Computed values

At the rSCAN level, NbMoGe2Si2 [F222] (-2.25% uniaxial strain along [100]) shows an electronic density of states near the Fermi level (within about 0.2 eV) of 0.407 states/eV per atom.
According to MACE-MPA-0 (machine-learned potential), Ta5Al2C3 [R-3m] (-2% biaxial strain in the (0001) plane) has an average volume per atom of 13 Å³ per atom.